First-principles data

Q: What does r2SCAN give for NbV2C (Cmcm)?
A: The temperature coefficient of resistance (TCR) at 300 K is 0.43 % per K, the ρ(77 K) is 1.1 uOhm cm, the ρ$_{wire}$ (8 nm, 300 K, best of three axes) is 31 uOhm cm, the current-weighted electron mean free path at 300 K is 8.8 nm, the Drude relaxation time at 300 K is 19 fs and the carrier thermal conductivity at 300 K according to the Wiedemann–Franz law is 45 W m⁻¹ K⁻¹.

Q: What does PBEsol + SOC give for YMg2ZrAu4 (P4/mmm)?
A: The temperature coefficient of resistance (TCR) at 300 K is 0.34 % per K, the ρ(77 K) is 8.6 uOhm cm, the ρ$_{wire}$ (8 nm, 300 K, best of three axes) is 43 uOhm cm, the current-weighted electron mean free path at 300 K is 3.5 nm, the Drude relaxation time at 300 K is 5.4 fs and the carrier thermal conductivity at 300 K according to the Wiedemann–Franz law is 19 W m⁻¹ K⁻¹.

Q: What does r2SCAN give for Mo$_{2}$Zn$_{9}$Ga$_{3}$ (#164)?
A: The temperature coefficient of resistance (TCR) at 300 K is 0.36 % per K, the ρ(77 K) is 4.1 uOhm cm, the ρ$_{wire}$ (8 nm, 300 K, best of three axes) is 39 uOhm cm, the current-weighted electron mean free path at 300 K is 8.0 nm, the Drude relaxation time at 300 K is 11 fs and the carrier thermal conductivity at 300 K according to the Wiedemann–Franz law is 28 W m⁻¹ K⁻¹.

Q: What does r2SCAN give for filled skutterudite YRu$_{4}$P$_{12}$?
A: The temperature coefficient of resistance (TCR) at 300 K is 0.39 % per K, the ρ(77 K) is 30 uOhm cm, the ρ$_{wire}$ (8 nm, 300 K, best of three axes) is 290 uOhm cm, the current-weighted electron mean free path at 300 K is 2.6 nm, the Drude relaxation time at 300 K is 7.2 fs and the carrier thermal conductivity at 300 K according to the Wiedemann–Franz law is 2.8 W m⁻¹ K⁻¹.

Q: What does r2SCAN give for η2-CuAl?
A: The temperature coefficient of resistance (TCR) at 300 K is 0.39 % per K, the ρ(77 K) is 0.56 uOhm cm, the ρ$_{wire}$ (8 nm, 300 K, best of three axes) is 17 uOhm cm, the current-weighted electron mean free path at 300 K is 27 nm, the Drude relaxation time at 300 K is 22 fs and the carrier thermal conductivity at 300 K according to the Wiedemann–Franz law is 150 W m⁻¹ K⁻¹.

Task: estimate the r2SCAN result for C15 NbCr2 (Fd-3m).
Answer: temperature coefficient of resistance (TCR) at 300 K 0.38 % per K, ρ(77 K) 6.9 uOhm cm, ρ$_{wire}$ (8 nm, 300 K, best of three axes) 71 uOhm cm, current-weighted electron mean free path at 300 K 2.3 nm, Drude relaxation time at 300 K 5.3 fs and carrier thermal conductivity at 300 K according to the Wiedemann–Franz law 13 W m⁻¹ K⁻¹

Task: estimate the r2SCAN result for SrSn (#63).
Answer: temperature coefficient of resistance (TCR) at 300 K 0.35 % per K, ρ(77 K) 9.2 uOhm cm, ρ$_{wire}$ (8 nm, 300 K, best of three axes) 56 uOhm cm, current-weighted electron mean free path at 300 K 10 nm, Drude relaxation time at 300 K 17 fs and carrier thermal conductivity at 300 K according to the Wiedemann–Franz law 16 W m⁻¹ K⁻¹

Task: estimate the r2SCAN result for rhombohedral B$_{13}$C$_{2}$.
Answer: temperature coefficient of resistance (TCR) at 300 K 0.68 % per K, ρ(77 K) 0.93 uOhm cm, ρ$_{wire}$ (8 nm, 300 K, best of three axes) 42 uOhm cm, current-weighted electron mean free path at 300 K 4.4 nm, Drude relaxation time at 300 K 10 fs and carrier thermal conductivity at 300 K according to the Wiedemann–Franz law 16 W m⁻¹ K⁻¹